At the PBEsol on r2SCAN+rVV10 geometries level, a free-standing HfO₂ slab (parent phase: monoclinic P21/c, orientation: (1̄11), cation layers: 6) (unpassivated, 44 Å² surface cell containing 1 Ca_Hf and 1 oxygen vacancy, dopants mid-slab) (remark: not checked against measurements) shows a solution energy (taking up rock-salt CaO and giving off monoclinic HfO2) of 1.525 eV per Ca and an absolute change in vacuum-level offset upon doping of 0.13 eV.